Simulation summary

compound & symmetry & case & theory & remark & result \\
\hline
Ga4AlAsBi4 & Imm2 & on the lattice of Ga4AlAsSb4 & HSE06 hybrid DFT & - & calculated electronic band gap 0.00 eV \\
YCoNi3Sn6 & Cm & -2% biaxial strain in the (001) plane & BLYP & - & DOS near EF (about ±0.4 eV) 0.584 states/eV per atom \\
KNaZnCdBiSb & P3m1 & - & r²SCAN+D3(BJ) & - & DOS near EF (about ±0.2 eV) 0.049 states/eV per atom \\
Sc5HfLi4 & P4/mmm & - & GGA-PBEsol & - & E_f 0.19 eV per atom \\
Ti2NiCd5 & I4/mmm & - & HISS & - & calculated electronic band gap 0.00 eV \\
C6H3I2NO3 & P-1 & - & TASK & - & hole effective mass (harmonic mean over directions) 1.616 m_0 \\
Co2Pt2NiAl5 & Amm2 & - & vdW-DF-cx & - & DOS near EF (about ±0.2 eV) 0.504 states/eV per atom; near-EF spin polarization 3.22 %; maximum site-projected spin moment 0.326 μB \\
AgPAsN & C2 & C2 order with 50% unlike pairs & GGA-PBEsol & doubtful: the cells may differ in a second way, such as a distortion that only some of them made, so their differences needn't come from the stated change & DOS near EF (about ±0.4 eV) 0.229 states/eV per atom; relative energy vs. I212121 ordering 77.05 meV atom⁻¹ \\
CrB-type vanadium monoboride & - & -0.75% uniaxial strain along [100] & GGA-PBEsol & - & DOS near EF (about ±0.2 eV) 0.307 states/eV per atom; mean carrier speed at the Fermi energy 4.070 10⁵ m/s; total energy per atom referenced to zero strain 0.782 meV atom⁻¹; uniaxial stress (+ tensile, − compressive) -3.538 GPa \\
Ti8Ir & I4/mmm & - & GGA-PBEsol & - & volume 15.9 A^3/atom \\
Mg6MnAs2 & P-62m & +1.5% uniaxial strain along [0001], other dimensions held & GGA-PBEsol & - & mean nearest-neighbour distance 2.771 angstrom; minimum first-shell distance around As 2.710 angstrom; largest As–ligand distance in the first coordination shell 2.974 angstrom \\
WPt4Ag3 & I4/mmm & - & r²SCAN+rVV10 & - & calculated electronic band gap 0.00 eV \\